{"formula": "cubic lithium antimonide", "case": "(110) surface plane, 4.6-Å-thick slab", "xc": "PBEsol", "E_surf [J m-2]": 0.58}
{"formula": "NiPdSi₂", "sg": "P2₁", "xc": "PBEsol", "E_f [eV per atom]": -0.44}
{"formula": "Pb6SSe5", "sg": "P2/m", "case": "In substituting for Pb (site 2 of 4), 8.33% In", "xc": "PBE", "unit-cell parameter a [Å]": 7.541, "lattice constant b [Å]": 4.355, "cell parameter along the c axis [Å]": 10.67, "mean dopant–neighbour distance over the 6 closest atoms [Å]": 3.027, "volume change per atom [%]": -1.202}
{"formula": "In₄P₂AsSb", "sg": "Pmm2", "case": "P_{In} (q = 0) defect (next to 1 As, 2 P and 1 Sb), 32-atom cell, chemical potentials of the pure elements", "xc": "LDA", "remark": "doubtful: it includes the strain energy of another functional's geometry", "energy of formation [eV]": 2.06}
{"formula": "TiHf₂CN₂", "sg": "P3m1", "xc": "PBE", "unit-cell parameter a [Å]": 3.180, "cell parameter along the c axis [Å]": 15.46}
{"formula": "TiHfS₄", "sg": "Pc", "case": "(010) surface plane, 18.6-Å-thick slab", "xc": "PBE", "E_surf [J m-2]": 0.76}
{"formula": "PdIr₂", "sg": "I4/mmm", "case": "Ir_{Pd} (q = 0) defect, 27-site supercell", "xc": "PBE", "mean outward NN displacement Δr around the defect [Å]": -0.019, "greatest distance moved by any host atom [Å]": 0.027}
{"formula": "SnGeSe₄", "sg": "I4̄", "case": "Ga_{Sn} defect, +1.5% biaxial strain in the (001) plane, 1/5 doping", "xc": "PBEsol", "remark": "doubtful: the moment doesn't fit the electron count, so bands are partly filled on this k-mesh", "net spin magnetization integrated over the cell [Bohr magnetons]": 0.859, "largest atomic spin magnetic moment [Bohr magnetons]": 0.066}